{"formula": "Co3Mn2RuO8", "sg": "C2/m", "xc": "PBE+U", "volume [Å³/atom]": 11}
{"formula": "1T-HfS2", "sg": "P-3m1", "case": "+3% (0001) biaxial strain", "xc": "LDA", "volume [Å³/atom]": 22}
{"formula": "InSbSe2Te", "sg": "R3m", "xc": "PBE+D3(BJ)", "volume [Å³/atom]": 27}
{"formula": "ZnSnO3", "sg": "Pnma", "xc": "MACE-MPA-0 (machine-learned potential)", "volume [Å³/atom]": 11}
{"formula": "SiSn", "sg": "R3m", "xc": "PBEsol", "volume [Å³/atom]": 27}
{"formula": "Ag2Hg3Cl4Br", "sg": "R3m", "xc": "PBE", "volume [Å³/atom]": 35}
{"formula": "Sn3Ge2", "sg": "P4/mbm", "xc": "r²SCAN", "volume [Å³/atom]": 24}
{"formula": "W2SSe3", "sg": "P-6m2", "case": "P-6m2-type order, 20% pairs of dissimilar atoms", "xc": "PBE+D3(BJ)", "volume [Å³/atom]": 19}